Within r2SCAN+rVV10, a single Pt adatom on Mo(110) under 1.5% of biaxial tension is found to have an adatom–Mo bond length (shortest) at the lowest-barrier diffusion transition state of 2.46 angstrom, an adatom height at the transition state of the easiest hop, relative to the clean surface's outermost atom of 1.94 angstrom, a q_Bader at the saddle point of the easiest hop of -0.80 e and a magnitude of the adatom's Hirshfeld spin moment at the transition state of the lowest-barrier hop of 0.00 μB.